Simulation summary

Within EV93, a (100)-oriented film of CaRuSn (approximately 9 Å thick, indexed in the ordered unit cell, with Y on the outermost Ca sites) is found to have an electronic density of states near the Fermi level (within about 0.2 eV) of 0.703 states/eV per atom.
Within DFT-LDA, AgAl₆ [R3̄m] is found to have an electronic density of states near the Fermi level (within about 0.2 eV) of 0.370 states/eV per atom.
Within r2SCAN meta-GGA, a (101)-oriented film of NbIr (about 9 Å thick, with vanadium in place of the outermost niobium) is found to have an electronic density of states near the Fermi level (within about 0.2 eV) of 0.791 states/eV per atom, a spin polarization around the Fermi energy of 4.81 % and a maximum local spin moment of 1.711 μ_B.
Ta₅W₄Cu [P4/mmm] was studied in SG4, where its electronic density of states near the Fermi level (within about 0.2 eV) equals 0.825 states/eV per atom.